Computed values

Within HSE06, Zn(Si)-O(i) in Si-I (charge -1, spin 1/2, about Cs symmetry, nucleus: Si with 4 Si at 2.32 to 2.37 Å, 2.32 Å from the atom with the most spin, mean of 2 alike) (remark: the isotropic part lacks core polarization) is found to have a ²⁹Si isotropic hyperfine coupling constant of -22.5 MHz and a b(²⁹Si) (A∥ = a + 2b) of -3.30 MHz. A Si(N) center in w-AlN (charge +1, spin 1, about Cs symmetry, nucleus: Si with 4 Al at 2.26 to 2.41 Å, part of the defect and with the most spin) was studied in r2SCAN on HSE06 geometries (remark: the isotropic part lacks core polarization), where its ²⁹Si isotropic hyperfine coupling constant equals -37.6 MHz and its b(²⁹Si) (A∥ = a + 2b) equals 36.8 MHz. Within PBEsol on HSE06 geometries, interstitial Si in β-Si3N4 (space group P63/m) (charge -1, spin 1/2, about Cs symmetry, nucleus: Si with 4 N at 1.72 to 1.80 Å, 2.84 Å from the atom with the most spin, mean of 2 alike) (remark: the isotropic part lacks core polarization) is found to have a ²⁹Si isotropic hyperfine coupling constant of -8.60 MHz and a b(²⁹Si) (A∥ = a + 2b) of -0.63 MHz. B(Si)-V(O) in Si2N2O (space group No. 36) (charge 0, spin 1/2, about C1 symmetry, nucleus: Si with 3 N at 1.73 to 1.74 Å, with the most spin) was studied in DD-PBE0 on HSE06 geometries (remark: the isotropic part lacks core polarization), where its ²⁹Si isotropic hyperfine coupling constant equals -875 MHz and its b(²⁹Si) (A∥ = a + 2b) equals -58.9 MHz. Within PBEsol on HSE06 geometries, As(Si)-V(C) in 4H-SiC (4H polytype, charge 0, spin 1/2, on the hexagonal site of Si and the quasi-cubic site of C, about Cs symmetry, nucleus: Si with 4 C at 1.88 to 1.90 Å, 3.06 Å from the atom with the most spin, mean of 2 alike) (remark: the isotropic part lacks core polarization) is found to have a ²⁹Si isotropic hyperfine coupling constant of -27.7 MHz and a b(²⁹Si) (A∥ = a + 2b) of -2.83 MHz. A Cu(Si) center in zinc-blende Si0.5Ge0.5 (space group No. 216) (an ordered alloy, charge 0, spin 1/2, about Cs symmetry, nucleus: Si with 4 Ge at 2.39 to 2.41 Å, 6.04 Å from the atom with the most spin, mean of 2 alike) was studied in PBEsol on HSE06 geometries (remark: not the lowest state that a search found; not HSE06's ground state; probably depends on the cell's size; a mean over unlike nuclei or directions; sensitive to the k-mesh; rough, as it's sensitive to the k-mesh; the isotropic part lacks core polarization), where its ²⁹Si isotropic hyperfine coupling constant equals -9.39 MHz and its b(²⁹Si) (A∥ = a + 2b) equals -2.94 MHz. Within r2SCAN on HSE06 geometries, a N(i) center in α-quartz SiO2 (space group No. 154) (charge 0, spin 1/2, about C1 symmetry, nucleus: Si with 3 O at 1.60 to 1.61 Å and 1 N at 1.74 Å, 2.41 Å from the atom with the most spin) (remark: the isotropic part lacks core polarization) is found to have a ²⁹Si isotropic hyperfine coupling constant of 19.3 MHz and a b(²⁹Si) (A∥ = a + 2b) of 0.99 MHz. N on O's site next to a vacancy of O in HfSiO4 (space group I41/amd) (charge 0, spin 1/2, about Cs symmetry, nucleus: Si with 1 N at 1.63 Å and 2 O at 1.64 Å, with the most spin) was studied in HSE06 (remark: this charge is never the stable one; the isotropic part lacks core polarization), where its ²⁹Si isotropic hyperfine coupling constant equals -286 MHz and its b(²⁹Si) (A∥ = a + 2b) equals -36.4 MHz.